Simulation summary

ZnInGaSe4 (I-4), electrons by r²SCAN+SOC => maximum S²σ/τ at 900 K for abs(S) ≥ 100 μV/K 7.5 ×10¹⁰ W/(m K² s)
AgZnPS4 (Pna21), hole-type charge carriers by HSE06+SOC => max. power factor/τ (T = 300 K) 8.0 ×10¹⁰ W/(m K² s), max. power factor/τ (T = 600 K) 15 ×10¹⁰ W/(m K² s), max. power factor/τ (T = 900 K) 19 ×10¹⁰ W/(m K² s)